Computed values

[LAK] Heusler MnRu2Si (Fm-3m): cell length a = 5.952 angstrom [experiment: a = 5.887 Å (L21, 298 K)]